Calculated properties

crystal  symmetry  case  theory  remark  surface energy γ [J m-2]
LaTiO₂N(010) slab  Pna2₁, orthorhombic  -  r2SCAN meta-GGA  -  1.30
FeNi₂Ge₃(031) slab  Pnma, orthorhombic  -  r2SCAN meta-GGA  -  1.36
cubic Hf3N4  I-43d  (310) surface  r2SCAN meta-GGA  -  2.29
MgNi2Pd5  P4/mmm  (113) surface  r2SCAN meta-GGA  -  1.55
Ta₅Ni₂C₅(001) slab  I4/mmm, tetragonal  no spin  r2SCAN meta-GGA  -  1.56
BeCrN₂(0001) slab  R3m, rhombohedral  no spin  r2SCAN meta-GGA  may be polar  2.63
hollandite-type MnO₂(210) slab  -  -  r2SCAN+U  -  1.10
Cu₂FeAlTe₄(001) slab  P4̄m2, tetragonal  -  r2SCAN meta-GGA  -  0.22
Fe₉Si(111) slab  P4/mmm, tetragonal  -  r2SCAN meta-GGA  -  2.36
Cs₄SiTe₄(210) slab  P4̄3m, cubic  -  r2SCAN meta-GGA  -  0.07
Cs₂SbBr₆(211) slab  Fm3̄m, cubic  -  r2SCAN meta-GGA  -  0.14
KNbMoO₆(001) slab  P4bm, tetragonal  -  DFT (PBEsol)  may be polar  0.62
Zn₂SnSb₂(041) slab  Cmcm, orthorhombic  -  r2SCAN+rVV10  -  0.53
RbKBa₅MgFe₄W₂O₁₉(011̄2) slab  P3m1, trigonal  -  r2SCAN meta-GGA  may be polar  0.94
Ti₅Si(011̄2) slab  R32, rhombohedral  -  r2SCAN meta-GGA  -  2.17
Nb₁₅Al₃Sn₂(011̄5) slab  R32, rhombohedral  -  r2SCAN meta-GGA  -  2.13